Computed values

Q: What does r2SCAN+rVV10, averaged at 300 K give for CuMnP$_2$S$_6$ (C2, no. 5)?
A: The average hole effective mass is 2.28 m_0.